Bi2GaLa (space group P6/mmm, hexagonal) (r2SCAN-optimized geometry) was studied in LAK (remark: without dispersion, so weakly bound layers or chains may lie too far apart), where its a-axis ρ₀λ figure of merit in the constant-mean-free-path approximation equals 51.0 ×10⁻¹⁶ Ω m², its ρ₀λ product along c (constant mean free path approximation) equals 18.4 ×10⁻¹⁶ Ω m² and its ρ·λ (constant-MFP model, with ρ taken as 3/Tr σ) equals 32.1 ×10⁻¹⁶ Ω m².
BiNb3 (space group Pm-3n, cubic) (r2SCAN-optimized geometry) was studied in DFT (PBEsol), where its ρ₀λ figure of merit in the constant-mean-free-path approximation equals 33.1 ×10⁻¹⁶ Ω m².
Within r2SCAN + spin-orbit coupling, CsCl-type CdAg (r2SCAN-optimized geometry) (remark: the lattice has imaginary phonons at 295 K in one or more functionals) is found to have a ρ₀λ figure of merit in the constant-mean-free-path approximation of 9.08 ×10⁻¹⁶ Ω m².
ZnBaSi (space group P63/mmc, hexagonal) (r2SCAN-optimized geometry) was studied in HSE06 hybrid DFT, where its a-axis ρ₀λ figure of merit in the constant-mean-free-path approximation equals 62.7 ×10⁻¹⁶ Ω m², its ρ₀λ product along c (constant mean free path approximation) equals 146 ×10⁻¹⁶ Ω m² and its ρ·λ (constant-MFP model, with ρ taken as 3/Tr σ) equals 77.4 ×10⁻¹⁶ Ω m².
Within LAK, Sn3Zr5Si (space group P63/mcm, hexagonal) (r2SCAN-optimized geometry) is found to have an a-axis ρ₀λ figure of merit in the constant-mean-free-path approximation of 33.8 ×10⁻¹⁶ Ω m², a ρ₀λ product along c (constant mean free path approximation) of 14.6 ×10⁻¹⁶ Ω m² and a ρ·λ (constant-MFP model, with ρ taken as 3/Tr σ) of 23.5 ×10⁻¹⁶ Ω m².
Within LAK, B2 IrLu (r2SCAN-optimized geometry) is found to have a ρ₀λ figure of merit in the constant-mean-free-path approximation of 22.3 ×10⁻¹⁶ Ω m².
Within LAK, Au2Nb (space group P6/mmm, hexagonal) (r2SCAN-optimized geometry) (remark: the lattice has imaginary phonons at 295 K in one or more functionals) is found to have an a-axis ρ₀λ figure of merit in the constant-mean-free-path approximation of 29.8 ×10⁻¹⁶ Ω m², a ρ₀λ product along c (constant mean free path approximation) of 9.54 ×10⁻¹⁶ Ω m² and a ρ·λ (constant-MFP model, with ρ taken as 3/Tr σ) of 17.5 ×10⁻¹⁶ Ω m².
ZnPdY (space group P-62m, hexagonal) (r2SCAN-optimized geometry) was studied in r2SCAN meta-GGA, where its a-axis ρ₀λ figure of merit in the constant-mean-free-path approximation equals 20.1 ×10⁻¹⁶ Ω m², its ρ₀λ product along c (constant mean free path approximation) equals 9.09 ×10⁻¹⁶ Ω m² and its ρ·λ (constant-MFP model, with ρ taken as 3/Tr σ) equals 14.3 ×10⁻¹⁶ Ω m².
Within r2SCAN + spin-orbit coupling, PdTa2Se6 (space group C2/m, monoclinic) (relaxed using the r2SCAN functional, b the shortest axis and a the longest) (remark: without dispersion, so weakly bound layers or chains may lie too far apart) is found to have a ρ·λ (constant-MFP model, with ρ taken as 3/Tr σ) of 90.8 ×10⁻¹⁶ Ω m².
Sc5Sn3 (space group P63/mcm) (r2SCAN structure) was studied in r2SCAN meta-GGA, where its a-axis ρ₀λ figure of merit in the constant-mean-free-path approximation equals 39.3 ×10⁻¹⁶ Ω m², its ρ₀λ product along c (constant mean free path approximation) equals 32.4 ×10⁻¹⁶ Ω m² and its ρ·λ (constant-MFP model, with ρ taken as 3/Tr σ) equals 36.7 ×10⁻¹⁶ Ω m².
SnLuLi (space group P63mc, hexagonal) (r2SCAN-optimized geometry) was studied in LAK, where its a-axis ρ₀λ figure of merit in the constant-mean-free-path approximation equals 47.1 ×10⁻¹⁶ Ω m², its ρ₀λ product along c (constant mean free path approximation) equals 57.5 ×10⁻¹⁶ Ω m² and its ρ·λ (constant-MFP model, with ρ taken as 3/Tr σ) equals 50.2 ×10⁻¹⁶ Ω m².
Within HSE06 hybrid DFT, beta-CdAu (r2SCAN-optimized geometry) (remark: the lattice has imaginary phonons at 295 K in one or more functionals) is found to have a ρ₀λ figure of merit in the constant-mean-free-path approximation of 9.32 ×10⁻¹⁶ Ω m².
Within RPBE, fluorite-type cobalt disilicide (space group Fm-3m, cubic) (remark: not checked against measurements) is found to have a ρ₀λ figure of merit in the constant-mean-free-path approximation of 9.48 ×10⁻¹⁶ Ω m².
hexagonal Laves phase Be2Re was studied in DFT (PBEsol) (remark: not checked against measurements), where its a-axis ρ₀λ figure of merit in the constant-mean-free-path approximation equals 11.0 ×10⁻¹⁶ Ω m², its ρ₀λ product along c (constant mean free path approximation) equals 7.44 ×10⁻¹⁶ Ω m² and its directionally averaged resistivity–mean free path product, constant-λ approximation equals 9.51 ×10⁻¹⁶ Ω m².
TlLi2 (space group Cmcm, orthorhombic) (r2SCAN-relaxed structure, a < c < b) was studied in DFT (PBEsol), where its a-axis ρ₀λ figure of merit in the constant-mean-free-path approximation equals 15.0 ×10⁻¹⁶ Ω m², its (ρ₀λ)_b, constant mean free path equals 19.2 ×10⁻¹⁶ Ω m², its ρ₀λ product along c (constant mean free path approximation) equals 11.2 ×10⁻¹⁶ Ω m² and its ρ·λ (constant-MFP model, with ρ taken as 3/Tr σ) equals 14.4 ×10⁻¹⁶ Ω m².
Within r2SCAN + spin-orbit coupling, Pt3Tl2 (space group P63/mmc) (r2SCAN structure) is found to have an a-axis ρ₀λ figure of merit in the constant-mean-free-path approximation of 102 ×10⁻¹⁶ Ω m², a ρ₀λ product along c (constant mean free path approximation) of 104 ×10⁻¹⁶ Ω m² and a ρ·λ (constant-MFP model, with ρ taken as 3/Tr σ) of 103 ×10⁻¹⁶ Ω m².